Calculated properties

With HSE06 ΔSCF on r²SCAN+rVV10 geometries, we obtain for an O atom (in OH; bonded to H, and to Ti of the surface) of the adsorbed product of the step H2O → OH* + H* (H2O dissociates at a bond to H) on clean rutile TiO2(110) surface (0.87 nm⁻² coverage) (remark: not checked against measurements; the product may have lower forms) a shift in O 1s core ionisation energy relative to oxygen attached to 2 H in H2O gas of -2.79 eV.